HSE06-D3(BJ)//r²SCAN+rVV10 run on amorphous SiO2 with 4.1 OH/nm², reaction O-H* + MoCl5 → O-MoCl4* + HCl at a full inhibitor layer of (dimethylamino)dimethyl(3,3,3-trifluoropropyl)silane (bound by SiMe2(C2H4CF3)(NMe2) + H* → SiC5H10F3* + C2H7N; 2.1 per nm²), 1.45 nm² supercell (remark: not checked against measurements; an unconfirmed saddle; one patch of a glass that a learned potential made; the slab has a lower form) finished: transition-state energy (relative to the separated reactants) = 0.53 eV, activation barrier (from the adsorbed state) = 1.22 eV, shift of the transition-state energy by the inhibitor (inhibited less uninhibited surface, each at its best site) = 1.04 eV
r²SCAN+rVV10 run on amorphous HfO2 with 6.7 OH/nm², reaction HfCl4 → HfCl3* + Cl* at a full inhibitor layer of HCOOH (bound by HCOOH + OH* → CHO2* + H2O; 6.7 per nm²), 1.19 nm² supercell (remark: not checked against measurements; from a constrained structure, not a true saddle; one patch of a glass that a learned potential made; other bonds change too) finished: transition-state energy (relative to the separated reactants) = 0.51 eV, activation barrier (from the adsorbed state) = 1.79 eV, shift of the transition-state energy by the inhibitor (inhibited less uninhibited surface, each at its best site) = 2.78 eV
r²SCAN+rVV10 run on Ru (0001), bare, reaction [C6H17N2Si]* + Ru(acac)3 → acac* + [C6H17N2Si]Ru(acac)2* (Ru(acac)3 = tris(acetylacetonato)ruthenium) at a full inhibitor layer of bis(dimethylamino)dimethylsilane (bound by SiMe2(NMe2)2 → SiC6H17N2* + ½ H2; 1.9 per nm²), 1.57 nm² supercell (remark: not checked against measurements; from a constrained structure, not a true saddle) finished: transition-state energy (relative to the separated reactants) = 2.18 eV, activation barrier (from the adsorbed state) = 3.26 eV
optB88-vdW//r²SCAN+rVV10 run on TiN (100), bare, reaction [C6H6N]* + Ru(acac)2(CO)2 → [C6H6N]Ru(acac)2(CO)* + CO (Ru(acac)2(CO)2 = bis(acetylacetonato)dicarbonylruthenium) at a full inhibitor layer of aniline (bound by aniline → C6H6N* + ½ H2; 4.5 per nm²), less one molecule per cell,, 1.78 nm² supercell (remark: not checked against measurements) finished: transition-state energy (relative to the separated reactants) = 1.67 eV, activation barrier (from the adsorbed state) = 2.72 eV, reaction energy (from the separated reactants to the adsorbed products) = 1.08 eV, reaction energy (from the separated reactants to the separated products) = 1.20 eV
optB88-vdW//r²SCAN+rVV10 run on Cu (100), bare, reaction Ru(tmm)(CO)3 → Ru(tmm)(CO)2* + CO* (Ru(tmm)(CO)3 = tricarbonyl(trimethylenemethane)ruthenium) at a full inhibitor layer of aniline (bound by aniline → C6H6N* + ½ H2; 3.9 per nm²), less one molecule per cell,, 1.01 nm² supercell (remark: not checked against measurements; the inhibitors move aside, over an unknown barrier; the top may be a constrained point on the way into the layer) finished: transition-state energy (relative to the separated reactants) = -0.45 eV, shift of the transition-state energy by the inhibitor (inhibited less uninhibited surface, each at its best site) = 0.02 eV
r²SCAN+rVV10 run on W (110), bare, reaction Hf(OiPr)4 → Hf(OiPr)3* + OiPr* (Hf(OiPr)4 = tetraisopropoxohafnium) at a full inhibitor layer of aniline (bound by aniline → C6H6N* + ½ H2; 2.7 per nm²), 1.48 nm² supercell (remark: not checked against measurements) finished: transition-state energy (relative to the separated reactants) = 0.06 eV, activation barrier (from the adsorbed state) = 1.44 eV, shift of the transition-state energy by the inhibitor (inhibited less uninhibited surface, each at its best site) = 3.54 eV, reaction energy (from the separated reactants to the adsorbed products) = -0.81 eV
HSE06-D3(BJ)//r²SCAN+rVV10 run on amorphous Al2O3 with 7.2 OH/nm², reaction O-[C10H23Si]* + MoO2Cl2 → O-MoOCl2(O[C10H23Si])* at a full inhibitor layer of (dimethylamino)dimethyl(octyl)silane (bound by SiMe2(nOct)(NMe2) + H* → SiC10H23* + C2H7N; 2.7 per nm²), less one molecule per cell,, 1.11 nm² supercell (remark: not checked against measurements; one patch of a glass that a learned potential made; the slab has a lower form) finished: transition-state energy (relative to the separated reactants) = 0.35 eV, activation barrier (from the adsorbed state) = 0.99 eV, reaction energy (from the separated reactants to the adsorbed products) = -1.03 eV
HSE06-D3(BJ)//r²SCAN+rVV10 run on hydroxylated (0001) surface of wurtzite ZnO with 5.6 bridging OH groups per nm², reaction Ru(EtCp)2 → Ru(EtCp)* + EtCp* (Ru(EtCp)2 = bis(ethylcyclopentadienyl)ruthenium) at a full inhibitor layer of aniline (bound by aniline + OH* → C6H6N* + H2O; 4.9 per nm²), 1.44 nm² supercell (remark: not checked against measurements; from a constrained structure, not a true saddle; the polar slab has an unscreened field) finished: transition-state energy (relative to the separated reactants) = 9.36 eV, activation barrier (from the adsorbed state) = 10.17 eV, shift of the transition-state energy by the inhibitor (inhibited less uninhibited surface, each at its best site) = 8.83 eV
rev-vdW-DF2//r²SCAN+rVV10 run on amorphous MoO3 with 4.1 OH/nm² (model of the native oxide on Mo), reaction [C4H9O3P]H* + MoCl5 → [C4H9O3P]MoCl4* + HCl at a full inhibitor layer of butylphosphonic acid (bound by BuPO3H2 + OH* → PC4H10O3* + H2O; 3.4 per nm²), 1.46 nm² supercell (remark: not checked against measurements; from a constrained structure, not a true saddle; one patch of a glass that a learned potential made; the products lie above the transition state) finished: transition-state energy (relative to the separated reactants) = -0.40 eV
rev-vdW-DF2//r²SCAN+rVV10 run on hydroxylated monoclinic ZrO2(-111), with 4.5 bridging OH per nm², carrying the product of Mo(PhEt)2 → Mo(PhEt)* + PhEt, reaction Mo(PhEt)* + H2 → MoH(PhEt·H)*, 1.33 nm² cell (remark: not checked against measurements; a lower path may exist; the precursor's own reaction is doubtful) finished: transition-state energy (relative to the separated reactants) = 0.20 eV
r²SCAN+rVV10 run on 0.50 ML O/Mo(110) in the (2×1) phase (3-fold hollow sites), reaction MoO2Cl2 → MoO2Cl* + Cl*, 1.12 nm² supercell (remark: this method missed its lab check on barriers; a lower path may exist; its electronic state is in doubt; other bonds change too; the path was followed in a higher electronic state) finished: transition-state energy (relative to the separated reactants) = -2.30 eV